{"formula": "rutile SnO₂", "sg": "P4₂/mnm", "case": "niobium atom occupying a tin lattice site paired with an indium atom occupying a tin lattice site, charge +1, spin 1/2, about Cs symmetry, nucleus: Sn with 6 O at 1.99 to 2.16 Å, 2.16 Å from the atom with the most spin", "xc": "PBEsol on HSE06 geometries", "remark": "the isotropic part lacks core polarization", "isotropic ¹¹⁹Sn hyperfine coupling a [MHz]": 125, "axial ¹¹⁹Sn hyperfine coupling b (A∥ = a + 2b) [MHz]": 2.56}